Simulation summary

| Crystal | Case | Theory | Remark | Result |
|---|---|---|---|---|
| aminated monoclinic HfO2(001), with 3.8 bridging NH2 and 3.8 bridging OH per nm² | one impact of a neutral 25 eV Ar atom, incident along the normal, aimed at a point 0.1 Å from the highest Hf atom, on a line that passes 1.90 Å from H 1.2 Å above the top and 1.82 Å from N 0.4 Å above the top, slab at 0 K, depths below the host's highest atom, negative above it | r2SCAN molecular dynamics | one trajectory, not a mean | distance from the projectile to its nearest atom (at 1.2 fs) 3.00 Å; distance from the projectile to its nearest atom (at 7.1 fs) 2.54 Å; distance from the projectile to its nearest atom (at 13 fs) 2.20 Å; distance from the projectile to its nearest atom (at 19 fs) 2.13 Å; distance from the projectile to its nearest atom (at 25.1 fs) 1.94 Å; distance from the projectile to its nearest atom (at 32 fs) 1.62 Å |
| Si(100)-(2×1), with one Br on each dimer atom | one impact of a neutral 5 eV F atom, incident along the normal, aimed at a point 0.1 Å from the highest Si atom, on a line that passes 0.77 Å from Br 2.1 Å above the top and 0.10 Å from Si at the top, slab at 0 K, depths below the host's highest atom, negative above it | r2SCAN molecular dynamics | one trajectory, not a mean | distance from the projectile to its nearest atom (at 51.2 fs) 2.32 Å; distance from the projectile to its nearest atom (at 62 fs) 1.91 Å; distance from the projectile to its nearest atom (at 73.6 fs) 1.81 Å; distance from the projectile to its nearest atom (at 85.1 fs) 2.16 Å; distance from the projectile to its nearest atom (at 107.8 fs) 3.17 Å; distance from the projectile to its nearest atom (at 119.3 fs) 3.73 Å |
| rearranged a-Si3N4 slab with NH2 and NH species | one impact of a neutral 25 eV Cl atom, normally incident, aimed 1.12 Å from N at depth 4.2 Å and 0.41 Å from Si at depth 5.2 Å, substrate temperature 0 K, depths relative to the highest substrate atom, negative above it | r2SCAN molecular dynamics | one trajectory, not a mean; a learned potential made the glass | distance from the projectile to its nearest atom (at 524.3 fs) 2.15 Å |
| clean Ru(0001) | one impact of a neutral 25 eV Ar atom, target at 0 K, bombarded at normal incidence, line of incidence 1.49 and 1.54 Å from two Ru atoms in the top surface plane, depth zero at the highest host atom, negative on the vacuum side | r2SCAN molecular dynamics | one trajectory, not a mean | distance from the projectile to its nearest atom (at 36.4 fs) 1.75 Å; distance from the projectile to its nearest atom (at 74.8 fs) 2.62 Å; distance from the projectile to its nearest atom (at 95.2 fs) 2.84 Å; distance from the projectile to its nearest atom (at 113.2 fs) 3.14 Å; distance from the projectile to its nearest atom (at 147.4 fs) 4.06 Å; distance from the projectile to its nearest atom (at 164.4 fs) 4.60 Å |
| amorphous SiO2 (1.4 free OH nm⁻²) | one impact of a neutral 35 eV Ar atom, normally incident, aimed 0.34 Å from O at depth 0.6 Å and 1.46 Å from Si at depth 1.2 Å, substrate temperature 0 K, depths relative to the highest substrate atom, negative above it | r2SCAN molecular dynamics | one trajectory, not a mean; a learned potential made the glass | distance from the projectile to its nearest atom (at 1 fs) 3.33 Å; distance from the projectile to its nearest atom (at 6 fs) 2.68 Å; distance from the projectile to its nearest atom (at 11 fs) 2.06 Å; distance from the projectile to its nearest atom (at 16.5 fs) 1.59 Å; distance from the projectile to its nearest atom (at 17.8 fs) 1.55 Å; distance from the projectile to its nearest atom (at 25.4 fs) 2.00 Å |
| clean W(110) | one impact of a neutral 50 eV Ar atom, polar angle of incidence 75°, impact parameters of 1.79 Å and 1.24 Å with respect to two first-layer W atoms, surface temperature 0 K, depth counted downward from the top host atom | r2SCAN molecular dynamics | one trajectory, not a mean | distance from the projectile to its nearest atom (at 25.9 fs) 3.38 Å; distance from the projectile to its nearest atom (at 30.1 fs) 3.42 Å; distance from the projectile to its nearest atom (at 64 fs) 2.04 Å; distance from the projectile to its nearest atom (at 94 fs) 2.40 Å; distance from the projectile to its nearest atom (at 127.9 fs) 3.53 Å; distance from the projectile to its nearest atom (at 161.6 fs) 4.59 Å |